Calculated properties

PdSrF6 [No. 148] / PBEsol / lowest optical phonon at the zone centre (negative if imaginary) 95.63 cm⁻¹